Computed values

According to r2SCAN+rVV10, Cs2LiScCl6 (R-3m) has a shortest Sc–Cl distance of 2.48 Å, a shortest Li–Cl distance of 2.52 Å and a shortest Cs–Cl distance of 3.61 Å.